Calculated properties

AlB2P2As in No. 119, (100) face, t_film = 5.2 Å | MVS (remark: doubtful: the cell's symmetry or starting geometry may have kept it from a lower structure) | theoretical energy band gap 0.0 eV
La2PtPd in No. 166, (11-20) face, t_film = 4.2 Å | DFT-HSE06 | theoretical energy band gap 0.0 eV
Ni2B in Fm-3m, (311) surface, 8.7 Å film | DFT-HSE06 | theoretical energy band gap 0.0 eV [experiment: bulk Ni2B (I4/mcm): band gap 0 eV (metallic, no gap)]
Ba2Pt2Al in No. 166 | HISS | theoretical energy band gap 0.0 eV
FrLiZnPo2 in No. 119, (100) face, t_film = 6.8 Å | DFT-r2SCAN | theoretical energy band gap 1.0 eV
WO3 in No. 11 | r2SCAN+rVV10 | theoretical energy band gap 1.2 eV [experiment: WO3 (phase not stated): band gap 2.8 eV (indirect, approximate)]
Tl2HgGeTe4 in No. 121, (001) face, t_film = 10.5 Å | DFT-HSE06 | theoretical energy band gap 0.0 eV
ScNi2Ge2 in No. 139, (100) face, t_film = 5.8 Å | r2SCAN+rVV10 | theoretical energy band gap 0.0 eV
TbH2O2Cl in P21/m, (010) surface, 3.6 Å film | DFT-HSE06 (remark: not the ground state; doubtful: the cells may differ in a second way, such as a distortion that only some of them made, so their differences needn't come from the stated change) | theoretical energy band gap 5.7 eV
beta-OsP4 in No. 2, (001) face, t_film = 11.7 Å | DFT-HSE06 | theoretical energy band gap 1.0 eV [experiment: bulk OsP4 (h, triclinic, P-1): band gap 0.6 eV (powder, 450 to 500 K, thermal gap, twice the resistivity activation energy, resistivity vs temperature)]
Na2TaNbO6 in No. 146 | evGW0@r2SCAN | theoretical energy band gap 4.6 eV
MoNi5 in No. 189, (10-10) face, t_film = 15.1 Å | DFT-HSE06 | theoretical energy band gap 0.0 eV
WReS4 in No. 59, two-dimensional crystal, 1L | vdW-DF-cx | theoretical energy band gap 0.0 eV
V3Cr2Ru in No. 123, (110) face, t_film = 4.1 Å | DFT-HSE06 | theoretical energy band gap 0.0 eV
CaB4 in Pnma | HSEsol | theoretical energy band gap 0.2 eV
SrYAgSSe2 in No. 63, (110) face, t_film = 3.9 Å | HSE03 | theoretical energy band gap 1.8 eV
NbIrPb in F-43m | DFT-HSE06 | theoretical energy band gap 1.4 eV
ScAu8Ga2 in No. 12, (001) face, t_film = 19.4 Å | HISS | theoretical energy band gap 0.0 eV
MgPbF6 in No. 148, (11-20) face, t_film = 5.3 Å | r2SCAN+SOC | theoretical energy band gap 3.3 eV
TaNi5 in No. 12, (100) face, t_film = 7.6 Å | DFT-PBEsol | theoretical energy band gap 0.0 eV
W2Mo in No. 63 | vdW-DF2 | theoretical energy band gap 0.0 eV
ScTe3 in No. 63 | DFT (LDA) | theoretical energy band gap 0.0 eV
CdInSbSe, slab model of the (11-20) surface, with a thickness of about 9 Å, orientation given in the ordered crystal's own axes | HISS+SOC | theoretical energy band gap 1.9 eV
Pb3SSeTe in No. 11 | DFT-PBEsol | theoretical energy band gap 0.6 eV